Calculated properties

Formula & Symmetry & Case & Theory & Mean nearest-neighbour (NN) distance of copper for a coordination number of 10 [Å] \\
\hline
Au8CuAgIn2 & Pmma & 2 + 2 superlattice & r2SCAN meta-GGA & 2.836 \\